Simulation summary

At the r2SCAN+rVV10 with HSE06 band edges level, an As interstitial in 2H-molybdenum diselenide (remark: a lower state may be missing; such peaks were too low in GaN) shows an emission peak if radiative (electron capture at charge +2) of 0.96 eV. At the r2SCAN with HSE06 band edges level, a Ru interstitial in YAl3N4 (Cm) (ordered alloy) (remark: a lower state may be missing; such peaks were too low in GaN) shows an emission peak if radiative (hole capture at charge 0) of 1.26 eV.